{"formula": "Pt2Al", "sg": "No. 62", "xc": "r2SCAN meta-GGA", "Pt root mean square displacement (1D RMSD) at 298 K [Å]": 0.073, "Al root mean square displacement (1D RMSD) at 298 K [Å]": 0.082}
{"formula": "1:2 ordered perovskite barium magnesium niobate", "xc": "r2SCAN meta-GGA", "Ba root mean square displacement (1D RMSD) at 298 K [Å]": 0.076, "Mg root mean square displacement (1D RMSD) at 298 K [Å]": 0.071, "Nb root mean square displacement (1D RMSD) at 298 K [Å]": 0.056, "O root mean square displacement (1D RMSD) at 298 K [Å]": 0.083}
{"formula": "SnGeMoO6", "sg": "P42nm", "xc": "r2SCAN meta-GGA", "Sn root mean square displacement (1D RMSD) at 298 K [Å]": 0.054, "Ge root mean square displacement (1D RMSD) at 298 K [Å]": 0.055, "Mo root mean square displacement (1D RMSD) at 298 K [Å]": 0.052, "O root mean square displacement (1D RMSD) at 298 K [Å]": 0.070}
{"formula": "AuCrTe4", "sg": "P2/m", "xc": "r²SCAN+rVV10", "Au root mean square displacement (1D RMSD) at 298 K [Å]": 0.107, "Cr root mean square displacement (1D RMSD) at 298 K [Å]": 0.094, "Te root mean square displacement (1D RMSD) at 298 K [Å]": 0.103}
{"formula": "ordered GaSb0.5P0.5", "sg": "No. 115", "xc": "r²SCAN+rVV10", "Ga root mean square displacement (1D RMSD) at 298 K [Å]": 0.095, "Sb root mean square displacement (1D RMSD) at 298 K [Å]": 0.089, "P root mean square displacement (1D RMSD) at 298 K [Å]": 0.087}
{"formula": "KMgBi", "sg": "P4/nmm", "xc": "r²SCAN+rVV10", "K root mean square displacement (1D RMSD) at 298 K [Å]": 0.152, "Mg root mean square displacement (1D RMSD) at 298 K [Å]": 0.124, "Bi root mean square displacement (1D RMSD) at 298 K [Å]": 0.115}
{"formula": "Ba3AlS4Cl", "sg": "Pnma", "xc": "r²SCAN+rVV10", "Ba root mean square displacement (1D RMSD) at 298 K [Å]": 0.109, "Al root mean square displacement (1D RMSD) at 298 K [Å]": 0.091, "S root mean square displacement (1D RMSD) at 298 K [Å]": 0.114, "Cl root mean square displacement (1D RMSD) at 298 K [Å]": 0.134}
{"formula": "MgCr2O4 (magnesium chromite)", "sg": "No. 227", "xc": "r²SCAN+U", "Mg root mean square displacement (1D RMSD) at 298 K [Å]": 0.068, "Cr root mean square displacement (1D RMSD) at 298 K [Å]": 0.057, "O root mean square displacement (1D RMSD) at 298 K [Å]": 0.067}
{"formula": "Ba2SrBi2", "sg": "Cmc21", "xc": "r²SCAN+rVV10", "Ba root mean square displacement (1D RMSD) at 298 K [Å]": 0.159, "Sr root mean square displacement (1D RMSD) at 298 K [Å]": 0.141, "Bi root mean square displacement (1D RMSD) at 298 K [Å]": 0.148}
{"formula": "La3BiO7", "sg": "No. 63", "xc": "r2SCAN meta-GGA", "La root mean square displacement (1D RMSD) at 298 K [Å]": 0.079, "Bi root mean square displacement (1D RMSD) at 298 K [Å]": 0.060, "O root mean square displacement (1D RMSD) at 298 K [Å]": 0.109}
{"formula": "MgScCrS4", "sg": "No. 74", "xc": "r2SCAN meta-GGA", "Mg root mean square displacement (1D RMSD) at 298 K [Å]": 0.097, "Sc root mean square displacement (1D RMSD) at 298 K [Å]": 0.095, "Cr root mean square displacement (1D RMSD) at 298 K [Å]": 0.082, "S root mean square displacement (1D RMSD) at 298 K [Å]": 0.089}
{"formula": "Ag2GaAlSe4", "sg": "I-4", "xc": "r²SCAN+rVV10", "Ag root mean square displacement (1D RMSD) at 298 K [Å]": 0.188, "Ga root mean square displacement (1D RMSD) at 298 K [Å]": 0.117, "Al root mean square displacement (1D RMSD) at 298 K [Å]": 0.115, "Se root mean square displacement (1D RMSD) at 298 K [Å]": 0.129}
{"formula": "Gd3NiAlS7", "sg": "P63", "xc": "r2SCAN meta-GGA", "Gd root mean square displacement (1D RMSD) at 298 K [Å]": 0.090, "Ni root mean square displacement (1D RMSD) at 298 K [Å]": 0.091, "Al root mean square displacement (1D RMSD) at 298 K [Å]": 0.088, "S root mean square displacement (1D RMSD) at 298 K [Å]": 0.090}
{"formula": "MgCrF6", "sg": "R-3", "xc": "r²SCAN+U", "Mg root mean square displacement (1D RMSD) at 298 K [Å]": 0.088, "Cr root mean square displacement (1D RMSD) at 298 K [Å]": 0.076, "F root mean square displacement (1D RMSD) at 298 K [Å]": 0.110}
{"formula": "ZrVGe", "sg": "No. 139", "xc": "r2SCAN meta-GGA", "Zr root mean square displacement (1D RMSD) at 298 K [Å]": 0.062, "V root mean square displacement (1D RMSD) at 298 K [Å]": 0.071, "Ge root mean square displacement (1D RMSD) at 298 K [Å]": 0.064}
{"formula": "BaPr2In2O7", "sg": "No. 136", "xc": "r2SCAN meta-GGA", "Ba root mean square displacement (1D RMSD) at 298 K [Å]": 0.095, "Pr root mean square displacement (1D RMSD) at 298 K [Å]": 0.069, "In root mean square displacement (1D RMSD) at 298 K [Å]": 0.063, "O root mean square displacement (1D RMSD) at 298 K [Å]": 0.094}